Formula  Symmetry  Case  Functional  Remark  Result
Hf<sub>3</sub>SnS<sub>7</sub>Se  #156  -  r2SCAN+D3(BJ)  -  heat of formation -1.52 eV/atom
C40 vanadium disilicide  -  -2% strain applied along the [0001] axis  r2SCAN meta-GGA  -  strain averaged over the two transverse directions 0.344 %
Y4AlS3  I4/mmm  -  HSEsol  -  volume 21.9 Å³ per atom
CaHfPb2O6  F-43m  -  OFR2  -  volume 14.2 Å³ per atom
CdMgSeTe  #31  -  DFT (PBEsol)  without LO-TO splitting  highest Γ-point phonon frequency 288 cm-1
CdSe<sub>2</sub>  #225  -  DFT-LDA  -  calculated bandgap energy 0.00 eV
CsZnP  #187  -0.8% strain applied along the [1-100] axis  HSE06 hybrid DFT  -  volume 28.5 Å³ per atom
As<sub>5</sub>P  -  nanosheet, +3% in-plane biaxial strain  DFT-LDA  doubtful: the gap is so narrow that the bands may be inverted  CBM effective mass 0.07 m_0